Within HSE06, monoclinic ZrO2 (4-coordinated O lattice site) is found to have an interatomic distance between O and the closest other O atom of 2.54 Å and an O–O distance to the 2nd nearest O neighbor of 2.58 Å.